{"formula": "KRhHF₆", "sg": "P1", "xc": "r²SCAN", "mean Bader charge on potassium atoms [e]": 0.93, "mean Bader charge on rhodium atoms [e]": 2.00, "mean Bader charge on hydrogen atoms [e]": 0.74, "mean Bader charge on fluorine atoms [e]": -0.61}
{"formula": "Tm2OS2", "sg": "P21/c", "xc": "r²SCAN", "mean Bader charge on thulium atoms [e]": 2.06, "mean Bader charge on oxygen atoms [e]": -1.42, "mean Bader charge on sulfur atoms [e]": -1.35}
{"formula": "CsLiLa2S4", "sg": "Cmcm", "xc": "r2SCAN+rVV10", "mean Bader charge on cesium atoms [e]": 0.80, "mean Bader charge on lithium atoms [e]": 0.87, "mean Bader charge on lanthanum atoms [e]": 1.92, "mean Bader charge on sulfur atoms [e]": -1.38}
{"formula": "CsKSnO3", "sg": "C2/c", "xc": "r²SCAN", "mean Bader charge on cesium atoms [e]": 0.84, "mean Bader charge on potassium atoms [e]": 0.84, "mean Bader charge on tin atoms [e]": 2.37, "mean Bader charge on oxygen atoms [e]": -1.35}
{"formula": "sodalite-type Ca₄Al₆O₁₂S", "sg": "I-43m", "xc": "r²SCAN", "mean Bader charge on calcium atoms [e]": 1.61, "mean Bader charge on aluminum atoms [e]": 2.56, "mean Bader charge on oxygen atoms [e]": -1.69, "mean Bader charge on sulfur atoms [e]": -1.54}
{"formula": "gold tin arsenide (AuSnAs₂)", "sg": "C2/m", "xc": "r²SCAN", "mean Bader charge on gold atoms [e]": -0.56, "mean Bader charge on tin atoms [e]": 0.71, "mean Bader charge on arsenic atoms [e]": -0.08}
{"formula": "ZrAgInGa", "sg": "Pmmm", "xc": "r²SCAN", "mean Bader charge on zirconium atoms [e]": 1.34, "mean Bader charge on silver atoms [e]": -0.63, "mean Bader charge on indium atoms [e]": -0.15, "mean Bader charge on gallium atoms [e]": -0.56}
{"formula": "ReTcS4", "sg": "P-1", "xc": "r2SCAN+rVV10", "mean Bader charge on rhenium atoms [e]": 1.18, "mean Bader charge on technetium atoms [e]": 1.01, "mean Bader charge on sulfur atoms [e]": -0.55}